First-principles data

Task: estimate the MS-B86bl result for a neutral S vacancy in Pb2CdSSe2 in I4mm (30-atom cell, from the pure elements) (remark: doubtful: it includes the strain energy of another functional's geometry).
Answer: E_form 1.77 eV

Q: What does DFT-PBEsol give for AsPd2Te in P-6m2?
A: The cell volume per atom is 19.1 Å3/atom.

Task: estimate the hybrid DFT (HSE06) result for a (110) slab of Pd3Ti5 in P4/mmm (6.1 Å film).
Answer: electronic DOS in a window of about ±0.2 eV centered on the Fermi energy 0.631 states/eV per atom

Task: estimate the DFT (LDA) result for a (11-20) slab of Ca4ClIN2 in R-3m (5.5 Å film) (remark: doubtful: it includes the strain energy of another functional's geometry).
Answer: surface energy per unit area 1.11 J m⁻²

Q: What does DFT (r2SCAN) give for CaBe2P2 in P-3m1?
A: The heat of formation is -0.85 eV/atom.

Q: What does r2SCAN+rVV10 give for Pd3Se in P1?
A: The electronic DOS in a window of about ±0.4 eV centered on the Fermi energy is 0.456 states/eV per atom.

Q: What does hybrid DFT (HSE06) give for a (10-10) film of Y2Pt4InAl (about 8 Å thick, with Ag for the outermost Pt)?
A: The electronic DOS in a window of about ±0.2 eV centered on the Fermi energy is 0.438 states/eV per atom.

Q: What does PET-OMat-S (machine-learned potential) give for C3Si4Sn in R3m?
A: The heat of formation is 0.33 eV/atom.